First-principles data

We ran r2SCAN with semicore states on an O atom (bonded to 1 In, 2 Ga and 1 Zn at 1.89 to 2.42 Å) in reduced-density amorphous InGaZnO4 (ρ = 5.24 g cm⁻³) (quenched structure 2, no defects) (remark: such values missed their lab check; a learned potential made the glass) and found that its C_Q(¹⁷O) is -2.67 MHz.
When an O atom (bonded to 1 In and 2 Ga; 3.78 Å from the defect) at an O vacancy holding two H (charge 0; as two H on metals; the missing O was bonded to 3 In; nearest metals In at 2.0 Å, In at 2.2 Å, In at 2.3 Å, Ga at 3.0 Å and Zn at 3.1 Å) in amorphous oxide with a metal composition of In:Ga:Zn = 4:2:3 is calculated with DFT-r2SCAN (remark: such values missed their lab check; a learned potential made the glass), the C_Q(¹⁷O) is 5.11 MHz and the quadrupole asymmetry parameter η is 0.34.
We ran LAK on r2SCAN geometries on an O atom (of a hydroxyl; neighbours Ga at 1.87 Å (which has 5 O); H at 0.969 Å; 0.97 Å from the defect) at interstitial H (charge -1; as a hydroxyl; nearest metals Ga at 2.4 Å, Zn at 2.6 Å, In at 3.0 Å, Ga at 3.1 Å and Zn at 3.3 Å) in amorphous oxide with a metal composition of In:Ga:Zn = 1:3:2 (remark: such values missed their lab check; a learned potential made the glass; metals trap two of the electrons, and in HSE06 such forms are almost never as stable as charge +1; includes a lasting rearrangement of the glass; the sign means little, as η is near 1) and found that its C_Q(¹⁷O) is 6.88 MHz and its quadrupole asymmetry parameter η is 0.98.
We ran HSE06 on r2SCAN geometries on an O atom (bonded to 1 In, 1 Ga and 1 Zn; to 2 In, 1 Ga and 1 Zn without the defect; 2.73 Å from the defect) at interstitial H (charge -1; as a hydroxyl; nearest metals Zn at 2.4 Å, Zn at 2.5 Å, In at 2.7 Å, Zn at 2.9 Å and Zn at 3.3 Å) in amorphous oxide with a metal composition of In:Ga:Zn = 5:1:6 (remark: such values missed their lab check; a learned potential made the glass; it may ionize in a larger cell; metals trap two of the electrons, and in HSE06 such forms are almost never as stable as charge +1) and found that its C_Q(¹⁷O) is 4.78 MHz.
We ran LAK on r2SCAN geometries on an O atom (bonded to 3 Ga; 2.79 Å from the defect) at an O vacancy (charge 0; the missing O was bonded to 3 Ga; nearest metals Ga at 1.4 Å, Ga at 1.6 Å, Ga at 2.1 Å, Ga at 2.8 Å and Ga at 3.4 Å) in amorphous oxide with a metal composition of In:Ga:Zn = 1:4:1 (remark: such values missed their lab check; a learned potential made the glass) and found that its C_Q(¹⁷O) is 5.78 MHz.
We ran LAK on r2SCAN geometries on an O atom (of a hydroxyl; neighbours Ga at 1.88 Å (which has 4 O), Zn at 2.03 Å (3 O), In at 2.30 Å (6 O); H at 1.033 Å; 1.03 Å from the defect) at interstitial H (charge -1; as a hydroxyl; nearest metals Ga at 2.3 Å, Zn at 2.4 Å, Zn at 2.5 Å, Ga at 2.6 Å and In at 2.8 Å) in amorphous oxide with a metal composition of In:Ga:Zn = 1:1:2 (remark: such values missed their lab check; a learned potential made the glass; metals trap two of the electrons, and in HSE06 such forms are almost never as stable as charge +1; includes a lasting rearrangement of the glass) and found that its C_Q(¹⁷O) is -3.16 MHz and its quadrupole asymmetry parameter η is 0.24.
When an O atom (bonded to 3 In and 1 Zn; 2.80 Å from the defect) at interstitial H (charge +1; as a hydroxyl; nearest metals Zn at 2.2 Å, In at 2.6 Å, In at 2.7 Å, In at 2.8 Å and In at 2.9 Å) in amorphous oxide with a metal composition of In:Ga:Zn = 10:1:1 is calculated with DFT-r2SCAN (remark: such values missed their lab check; a learned potential made the glass), the C_Q(¹⁷O) is -2.33 MHz and the quadrupole asymmetry parameter η is 0.54.
When an O atom (bonded to 3 Ga; 3.95 Å from the defect) at interstitial H (charge -1; as a hydroxyl; nearest metals Zn at 2.6 Å, Zn at 2.6 Å, Zn at 2.6 Å, Zn at 2.7 Å and Zn at 2.7 Å) in gallium zinc oxide (amorphous, 2 Ga per 1 Zn) is calculated with HSE06 on r2SCAN geometries (remark: such values missed their lab check; a learned potential made the glass; metals trap two of the electrons, and in HSE06 such forms are almost never as stable as charge +1; includes a lasting rearrangement of the glass), the C_Q(¹⁷O) is 4.88 MHz.
We ran LAK on r2SCAN geometries on an O atom (bonded to 4 In; 3.66 Å from the defect) at interstitial H (charge -1; as a hydroxyl; nearest metals In at 2.9 Å, In at 2.9 Å, In at 2.9 Å, In at 3.0 Å and In at 3.0 Å) in amorphous In2O3 (remark: such values missed their lab check; a learned potential made the glass; it may ionize in a larger cell; metals trap two of the electrons, and in HSE06 such forms are almost never as stable as charge +1; includes a lasting rearrangement of the glass) and found that its C_Q(¹⁷O) is -3.15 MHz.
When an O atom (bonded to 2 In and 1 Ga; 3.78 Å from the defect) at interstitial H (charge -1; as a hydroxyl; nearest metals In at 2.6 Å, In at 2.6 Å, In at 2.7 Å, Ga at 2.8 Å and Ga at 2.9 Å) in amorphous In-Ga oxide (In:Ga = 3:1) is calculated with LAK on r2SCAN geometries (remark: such values missed their lab check; a learned potential made the glass; it may ionize in a larger cell; metals trap two of the electrons, and in HSE06 such forms are almost never as stable as charge +1), the C_Q(¹⁷O) is 4.80 MHz.
We ran DFT-r2SCAN on an O atom (bonded to 2 In and 1 Ga; 3.06 Å from the defect) at an O vacancy holding one H (charge -1; as H on metal; the missing O was bonded to 2 In and 1 Ga; nearest metals Ga at 1.8 Å, In at 2.2 Å, In at 2.2 Å, Ga at 3.4 Å and In at 3.5 Å) in amorphous In-Ga-Zn oxide (In:Ga:Zn = 2:3:1) (remark: such values missed their lab check; a learned potential made the glass; it may ionize in a larger cell; metals trap two of the electrons, and in HSE06 such forms are almost never as stable as charge +1; includes a lasting rearrangement of the glass) and found that its C_Q(¹⁷O) is 4.03 MHz and its quadrupole asymmetry parameter η is 0.70.